Simulation summary

With r²SCAN+rVV10, we obtain for Bi2 O4 Sr1 (C2/m) a layer electron affinity of 1.30 eV, a layer thickness between outermost nuclei of 6.76 Å, a layer spacing in the crystal of 9.59 Å and a shortest contact between layers of 3.40 Å.
Calculations on Ge2 Sb2 Te5 (P-3m1) with r²SCAN+rVV10 yield a layer electron affinity of 4.70 eV, a layer thickness between outermost nuclei of 14.76 Å, a layer strain when freed of -0.5 %, a layer spacing in the crystal of 17.71 Å and a shortest contact between layers of 3.91 Å.
Calculations on AuAlSe2 (Ibam) with r²SCAN+rVV10 yield a layer electron affinity of 2.88 eV, a layer thickness between outermost nuclei of 2.83 Å, a layer spacing in the crystal of 4.70 Å and a shortest contact between layers of 3.57 Å.
Calculations on O6 Sn1 Te1 Tl2 (P-31c) with r²SCAN+rVV10 yield a layer electron affinity of 2.57 eV, a layer thickness between outermost nuclei of 5.23 Å, a layer strain when freed of -0.4 %, a layer spacing in the crystal of 6.94 Å and a shortest contact between layers of 3.53 Å.
Calculations on Br2 La2 Pb1 (P-3m1) with r²SCAN+rVV10 yield a layer electron affinity of 3.72 eV, a layer thickness between outermost nuclei of 7.04 Å, a layer strain when freed of -1.1 %, a layer spacing in the crystal of 9.54 Å and a shortest contact between layers of 3.77 Å.
With r²SCAN+rVV10, we obtain for Cl6 Ga1 U1 (C2/m) a layer electron affinity of 5.51 eV, a layer thickness between outermost nuclei of 3.49 Å, a layer spacing in the crystal of 5.32 Å and a shortest contact between layers of 3.60 Å.
Calculations on Br6 Ca2 Pb1 (C2/m) with r²SCAN+rVV10 yield a layer electron affinity of 3.23 eV, a layer thickness between outermost nuclei of 3.30 Å, a layer strain when freed of -0.5 %, a layer spacing in the crystal of 6.23 Å and a shortest contact between layers of 3.75 Å.
Calculations on Br2 Cl2 U1 (C2/m) with r²SCAN+rVV10 yield a layer electron affinity of 5.55 eV, a layer net moment of 2 μB per formula unit, a layer thickness between outermost nuclei of 5.17 Å, a layer spacing in the crystal of 6.99 Å and a shortest contact between layers of 3.70 Å.
With r²SCAN+rVV10, we obtain for Bi1 Rb1 S3 Sn1 (P21/m) a layer electron affinity of 3.36 eV, a layer thickness between outermost nuclei of 10.12 Å, a layer spacing in the crystal of 11.15 Å and a shortest contact between layers of 3.44 Å.
With r²SCAN+rVV10, we obtain for FrPb2F5 (I4/mmm) a layer electron affinity of 1.36 eV, a layer thickness between outermost nuclei of 4.62 Å, a layer strain when freed of -0.2 %, a layer spacing in the crystal of 6.81 Å and a shortest contact between layers of 2.91 Å.
With r²SCAN+rVV10, we obtain for NaH2Cl (Cmcm) a layer electron affinity of 0.42 eV, a layer thickness between outermost nuclei of 4.98 Å, a layer spacing in the crystal of 5.46 Å and a shortest contact between layers of 2.30 Å.
With r²SCAN+rVV10, we obtain for Gd1 I3 (R-3) a layer electron affinity of 4.16 eV, a layer thickness between outermost nuclei of 3.54 Å, a layer strain when freed of 0.5 %, a layer spacing in the crystal of 6.95 Å and a shortest contact between layers of 4.23 Å.
With r²SCAN+rVV10, we obtain for Bi2 Pb1 Te4 (R-3m) a layer electron affinity of 4.29 eV, a layer thickness between outermost nuclei of 11.35 Å, a layer strain when freed of -0.5 %, a layer spacing in the crystal of 14.16 Å and a shortest contact between layers of 3.85 Å.
Calculations on I2 Nb1 Se2 (C2/m) with r²SCAN+rVV10 yield a layer electron affinity of 4.12 eV, a layer thickness between outermost nuclei of 4.37 Å, a layer spacing in the crystal of 7.00 Å and a shortest contact between layers of 3.81 Å.
Calculations on Ir1 P1 S3 Se1 (C2/m) with r²SCAN+rVV10 yield a layer electron affinity of 4.24 eV, a layer thickness between outermost nuclei of 3.23 Å, a layer spacing in the crystal of 5.88 Å and a shortest contact between layers of 3.63 Å.
With r²SCAN+rVV10, we obtain for Au2 Ca1 F12 (P-4m2) a layer electron affinity of 7.88 eV, a layer thickness between outermost nuclei of 7.08 Å, a layer strain when freed of -2.7 %, a layer spacing in the crystal of 6.47 Å and a shortest contact between layers of 2.66 Å.
Calculations on Cd2 Cl6 Cu1 (C2/m) with r²SCAN+rVV10 yield a layer electron affinity of 6.59 eV, a layer net moment of 1 μB per formula unit, a layer thickness between outermost nuclei of 3.01 Å, a layer spacing in the crystal of 5.80 Å and a shortest contact between layers of 3.63 Å.
With r²SCAN+rVV10, we obtain for F2 O4 P1 Pa1 (Pmmn) a layer electron affinity of 5.40 eV, a layer thickness between outermost nuclei of 6.38 Å, a layer spacing in the crystal of 7.08 Å and a shortest contact between layers of 3.01 Å.
With r²SCAN+rVV10, we obtain for Ba(SCN)Cl·H2O (Pnma) a layer electron affinity of 1.28 eV, a layer thickness between outermost nuclei of 9.08 Å, a layer spacing in the crystal of 9.95 Å and a shortest contact between layers of 2.38 Å.
With r²SCAN+rVV10, we obtain for Sn3GeBr8 (R-3m) a layer electron affinity of 4.14 eV, a layer thickness between outermost nuclei of 3.45 Å, a layer strain when freed of -0.4 %, a layer spacing in the crystal of 6.35 Å and a shortest contact between layers of 3.81 Å.
With r²SCAN+rVV10, we obtain for Cl1 I3 Th1 (C2/m) a layer electron affinity of 3.87 eV, a layer thickness between outermost nuclei of 5.75 Å, a layer spacing in the crystal of 7.59 Å and a shortest contact between layers of 3.91 Å.
With r²SCAN+U+rVV10, we obtain for Co1 O6 Pd2 (P-31m) a layer electron affinity of 6.58 eV, a layer thickness between outermost nuclei of 1.91 Å, a layer strain when freed of -0.3 %, a layer spacing in the crystal of 4.23 Å and a shortest contact between layers of 2.85 Å.
With r²SCAN+rVV10, we obtain for VSbO2F6 (P-1) a layer electron affinity of 6.55 eV, a layer thickness between outermost nuclei of 4.37 Å, a layer spacing in the crystal of 5.07 Å and a shortest contact between layers of 2.74 Å.
Calculations on Br4 Li1 Y1 (P2/m) with r²SCAN+rVV10 yield a layer electron affinity of 3.88 eV, a layer thickness between outermost nuclei of 3.23 Å, a layer spacing in the crystal of 6.28 Å and a shortest contact between layers of 3.92 Å.
Calculations on Cl6 Hf1 Pb1 (P-31c) with r²SCAN+rVV10 yield a layer electron affinity of 3.53 eV, a layer thickness between outermost nuclei of 2.86 Å, a layer strain when freed of 0.0 %, a layer spacing in the crystal of 5.73 Å and a shortest contact between layers of 3.55 Å.
With r²SCAN+rVV10, we obtain for F7 K1 O4 Re2 (P2/c) a layer electron affinity of 5.51 eV, a layer thickness between outermost nuclei of 7.13 Å, a layer spacing in the crystal of 7.17 Å and a shortest contact between layers of 2.88 Å.
With r²SCAN+rVV10, we obtain for Br2 F8 K1 (C2/m) a layer electron affinity of 7.17 eV, a layer net moment of 1 μB per formula unit, a layer thickness between outermost nuclei of 3.10 Å, a layer spacing in the crystal of 5.72 Å and a shortest contact between layers of 2.85 Å.
With r²SCAN+rVV10, we obtain for Ga2 I6 Sn1 (R3) a layer electron affinity of 3.56 eV, a layer thickness between outermost nuclei of 4.23 Å, a layer strain when freed of 0.2 %, a layer spacing in the crystal of 7.68 Å and a shortest contact between layers of 4.25 Å.
With r²SCAN+rVV10, we obtain for HgPdBr4 (P21/c) a layer electron affinity of 5.12 eV, a layer thickness between outermost nuclei of 3.18 Å, a layer spacing in the crystal of 6.04 Å and a shortest contact between layers of 3.68 Å.
With r²SCAN+rVV10, we obtain for Cr1 Cu2 S4 (P-42m) a layer electron affinity of 5.10 eV, a layer thickness between outermost nuclei of 2.56 Å, a layer strain when freed of 0.0 %, a layer spacing in the crystal of 5.12 Å and a shortest contact between layers of 3.51 Å.
With r²SCAN+rVV10, we obtain for UHCl2 (P63/mmc) a layer electron affinity of 3.12 eV, a layer thickness between outermost nuclei of 3.58 Å, a layer strain when freed of 0.0 %, a layer spacing in the crystal of 6.45 Å and a shortest contact between layers of 3.65 Å.
Calculations on In2 Te5 (Cc) with r²SCAN+rVV10 yield a layer electron affinity of 3.88 eV, a layer thickness between outermost nuclei of 4.13 Å, a layer spacing in the crystal of 6.82 Å and a shortest contact between layers of 3.81 Å.